Computed values

Q: What does r2SCAN give for Ba3OsN3 (P6_3/m, #176)?
A: The hydrolysis energy (forming NH3) is -3.21 eV per H₂O.